reaction Ru(EtCp)(dmpd)* → Ru(EtCp)* + dmpd* on Ru(0001) precovered with 7.5 NH per nm², 1.59 nm² cell, dmpd: 2,4-dimethylpentadienyl by harmonic transition-state theory on optB88-vdW//rev-vdW-DF2 (remark: the same calculation in rev-vdW-DF2 missed its lab check on clean surfaces' barriers; the layer has a lower arrangement that the search missed; DFT didn't follow the whole path; may be too fast, as any rise to the separated fragments isn't counted) -> log10 of the forward rate constant in s⁻¹ (200 °C) -6.1, log10 of the forward rate constant in s⁻¹ (300 °C) -2.9, log10 of the forward rate constant in s⁻¹ (400 °C) -0.7, log10 of the reaction probability per collision from the gas (300 °C, if the layer doesn't block it) -11.7
reaction Rh(EtCp)(cod)* → Rh(cyclo[C(CHCH3)CHCHCHCH])(cod)* + H* on Rh(211) precovered with 7.9 O per nm², 1.78 nm² cell, cod: 1,5-cyclooctadiene by harmonic transition-state theory on rev-vdW-DF2 (remark: this method missed its lab check on clean surfaces' barriers; the barrier may be too high, as the path starts above the reactants' lowest state; the surface itself rearranges; the layer rearranges into a higher form than its reference, and a lower one may exist; may be too fast, as any rise to the separated fragments isn't counted) -> log10 of the forward rate constant in s⁻¹ (200 °C) -1.4, log10 of the forward rate constant in s⁻¹ (300 °C) 1.1, log10 of the forward rate constant in s⁻¹ (400 °C) 2.8
adsorbed CH3OH → adsorbed CH2OH + adsorbed H on Ir(111) bearing 2.5 Me-amd ligands per nm², 1.61 nm² cell, Me-amd: N,N'-dimethylacetamidinate by harmonic transition-state theory on r2SCAN+rVV10//rev-vdW-DF2 (remark: the same calculation in rev-vdW-DF2 missed its lab check on clean surfaces' barriers) -> log10 of the forward rate constant in s⁻¹ (200 °C) 5.6, log10 of the forward rate constant in s⁻¹ (300 °C) 6.7, log10 of the forward rate constant in s⁻¹ (400 °C) 7.5, log10 of the backward rate constant in s⁻¹ (300 °C, per site at unit coverages) 5.6, log10 of the reaction probability per collision from the gas (300 °C, if the layer doesn't block it) -2.6
reaction Ru(tmm)* → Ru(CH2C(CH)CH2)* + H* on Al/Ru-terminated RuAl(110), tmm: trimethylenemethane by harmonic transition-state theory on rev-vdW-DF2 (remark: this method missed its lab check on barriers) -> log10 of the forward rate constant in s⁻¹ (200 °C) 11.2, log10 of the forward rate constant in s⁻¹ (300 °C) 11.6, log10 of the forward rate constant in s⁻¹ (400 °C) 11.8, log10 of the backward rate constant in s⁻¹ (300 °C, per site at unit coverages) 9.0